1. amorphous In-Ga-O with In:Ga = 1:2, O atom (bonded to 2 In and 1 Ga; 2.08 Å from the defect) at an O vacancy with two H 3.5 and 4.1 Å away (charge 0; as two H on metals; the missing O was bonded to 1 In and 2 Ga; the metals nearest to the vacant site are Ga at 2.0 Å, In at 2.0 Å, Ga at 2.3 Å, In at 3.0 Å and In at 3.5 Å): r2SCAN (remark: not checked against measurements; a learned potential made the glass; with the core hole its sign may differ) initial-state O 1s core-level binding energy shift relative to the O average in the defect-free film 0.33 eV, initial-state ΔBE(O 1s) vs. the same atom without the defect 0.09 eV
2. amorphous In-Zn-O with In:Zn = 1:2, O atom (bonded to 1 In and 3 Zn; 2.93 Å from the defect) at an O vacancy holding one H (charge +1; as H on metal; the missing O was bonded to 2 In and 1 Zn; nearest metals Zn at 1.8 Å, In at 2.0 Å, In at 2.3 Å, In at 3.2 Å and Zn at 3.5 Å): r2SCAN (remark: not checked against measurements; a learned potential made the glass; without the cell's charged background, about 0.2 eV higher per unit of positive charge; with the core hole its sign may differ) initial-state O 1s core-level binding energy shift relative to the O average in the defect-free film -0.41 eV, initial-state ΔBE(O 1s) vs. the same atom without the defect 0.10 eV
3. amorphous In-Zn-O with In:Zn = 2:1, O atom (bonded to 4 In; 3.76 Å from the defect) at an O vacancy (charge +2; the missing O was bonded to 3 In and 1 Zn; nearest metals In at 2.0 Å, Zn at 2.4 Å, In at 2.5 Å, In at 2.6 Å and Zn at 3.2 Å): r2SCAN (remark: not checked against measurements; a learned potential made the glass; without the cell's charged background, about 0.2 eV higher per unit of positive charge; with the core hole its sign may differ) initial-state O 1s core-level binding energy shift relative to the O average in the defect-free film 0.10 eV, initial-state ΔBE(O 1s) vs. the same atom without the defect 0.06 eV
4. amorphous Ga-Zn oxide (Ga:Zn = 1:2), O atom (bonded to 2 Ga and 1 Zn; 2.81 Å from the defect) at an O vacancy (charge +2; the missing O was bonded to 1 Ga and 3 Zn; nearest metals Zn at 2.5 Å, Zn at 2.7 Å, Zn at 2.8 Å, Zn at 2.9 Å and Ga at 3.0 Å): r2SCAN (remark: not checked against measurements; a learned potential made the glass; includes a lasting rearrangement of the glass; without the cell's charged background, about 0.2 eV higher per unit of positive charge; with the core hole its sign may differ) initial-state O 1s core-level binding energy shift relative to the O average in the defect-free film -0.40 eV, initial-state ΔBE(O 1s) vs. the same atom without the defect -0.19 eV
5. amorphous Ga-Zn oxide (Ga:Zn = 5:1), O atom (bonded to 2 Ga and 1 Zn; 2.65 Å from the defect) at an O vacancy (charge 0; the missing O was bonded to 2 Ga and 1 Zn; nearest metals Ga at 1.4 Å, Ga at 1.6 Å, Zn at 2.3 Å, Ga at 2.8 Å and Ga at 3.2 Å): r2SCAN (remark: not checked against measurements; a learned potential made the glass; with the core hole its sign may differ) initial-state O 1s core-level binding energy shift relative to the O average in the defect-free film -0.20 eV, initial-state ΔBE(O 1s) vs. the same atom without the defect -0.03 eV
6. amorphous 2:1:3 indium-gallium-zinc oxide, O atom (bonded to 1 In and 3 Zn; 3.65 Å from the defect) at interstitial H (charge -1; as H on metal; nearest metals Zn at 1.7 Å, In at 1.8 Å, Zn at 2.7 Å, Zn at 2.8 Å and Zn at 3.0 Å): r2SCAN (remark: not checked against measurements; a learned potential made the glass; usually not the lowest form at this charge; includes a lasting rearrangement of the glass; without the cell's charged background, about 0.2 eV higher per unit of positive charge; with the core hole its sign may differ) initial-state O 1s core-level binding energy shift relative to the O average in the defect-free film 0.17 eV, initial-state ΔBE(O 1s) vs. the same atom without the defect 0.01 eV
7. amorphous 5:1:6 indium-gallium-zinc oxide, O atom (bonded to 2 In and 2 Zn; 3.22 Å from the defect) at an O vacancy with one H 2.1 Å away (charge -1; as H on metal; the missing O was bonded to 2 In and 2 Zn; the metals nearest to the vacant site are In at 1.4 Å, Zn at 2.2 Å, Zn at 2.6 Å, Zn at 2.7 Å and In at 2.7 Å): r2SCAN (remark: not checked against measurements; a learned potential made the glass; the structure isn't a minimum in HSE06; it may ionize in a larger cell; metals trap two of the electrons, and in HSE06 such forms are almost never as stable as charge +1; without the cell's charged background, about 0.2 eV higher per unit of positive charge; with the core hole its sign may differ) initial-state O 1s core-level binding energy shift relative to the O average in the defect-free film 0.23 eV, initial-state ΔBE(O 1s) vs. the same atom without the defect 0.03 eV
8. amorphous In-Ga-O with In:Ga = 1:5, O atom (bonded to 1 In and 2 Ga; 3.57 Å from the defect) at an O vacancy holding one H (charge +1; as H on metal; the missing O was bonded to 1 In and 2 Ga; nearest metals Ga at 1.7 Å, In at 2.2 Å, Ga at 2.8 Å, Ga at 3.0 Å and Ga at 3.3 Å): r2SCAN (remark: not checked against measurements; a learned potential made the glass; includes a lasting rearrangement of the glass; without the cell's charged background, about 0.2 eV higher per unit of positive charge; with the core hole its sign may differ) initial-state O 1s core-level binding energy shift relative to the O average in the defect-free film 0.51 eV, initial-state ΔBE(O 1s) vs. the same atom without the defect 0.14 eV
9. amorphous phase of InGaZnO4 (3 K/ps quench), O atom (bonded to 3 In and 1 Ga; 3.27 Å from the defect) at an O vacancy with one H 2.3 Å away (charge -1; as H on metal; the missing O was bonded to 2 In and 1 Ga; the metals nearest to the vacant site are Ga at 1.4 Å, In at 1.8 Å, In at 2.2 Å, Ga at 3.3 Å and Zn at 3.5 Å): r2SCAN (remark: not checked against measurements; a learned potential made the glass; metals trap two of the electrons, and in HSE06 such forms are almost never as stable as charge +1; without the cell's charged background, about 0.2 eV higher per unit of positive charge; with the core hole its sign may differ) initial-state O 1s core-level binding energy shift relative to the O average in the defect-free film 0.08 eV, initial-state ΔBE(O 1s) vs. the same atom without the defect -0.14 eV
10. amorphous In-Ga-O with In:Ga = 2:1, O atom (bonded to 2 In and 1 Ga; 2.65 Å from the defect) at an O vacancy (charge +2; the missing O was bonded to 1 In and 2 Ga; nearest metals Ga at 2.1 Å, In at 2.2 Å, Ga at 2.6 Å, Ga at 2.8 Å and In at 3.6 Å): r2SCAN (remark: not checked against measurements; a learned potential made the glass; includes a lasting rearrangement of the glass; without the cell's charged background, about 0.2 eV higher per unit of positive charge; with the core hole its sign may differ) initial-state O 1s core-level binding energy shift relative to the O average in the defect-free film -0.10 eV, initial-state ΔBE(O 1s) vs. the same atom without the defect 0.46 eV
11. amorphous Ga-Zn-O with Ga:Zn = 1:1, O atom (bonded to 2 Ga and 1 Zn; 2.84 Å from the defect) at an O vacancy holding one H (charge +1; as H on metal; the missing O was bonded to 1 Ga and 2 Zn; nearest metals Ga at 1.7 Å, Zn at 2.0 Å, Zn at 2.2 Å, Zn at 2.9 Å and Zn at 3.8 Å): r2SCAN (remark: not checked against measurements; a learned potential made the glass; without the cell's charged background, about 0.2 eV higher per unit of positive charge; with the core hole its sign may differ) initial-state O 1s core-level binding energy shift relative to the O average in the defect-free film 0.13 eV, initial-state ΔBE(O 1s) vs. the same atom without the defect 0.26 eV
12. amorphous In-Zn-O with In:Zn = 1:5, O atom (bonded to 2 In and 2 Zn; 3.67 Å from the defect) at an O vacancy (charge 0; the missing O was bonded to 1 In and 3 Zn; nearest metals Zn at 1.7 Å, In at 1.8 Å, Zn at 2.1 Å, Zn at 2.2 Å and Zn at 3.2 Å): r2SCAN (remark: not checked against measurements; a learned potential made the glass; includes a lasting rearrangement of the glass; with the core hole its sign may differ) initial-state O 1s core-level binding energy shift relative to the O average in the defect-free film -0.14 eV, initial-state ΔBE(O 1s) vs. the same atom without the defect -0.15 eV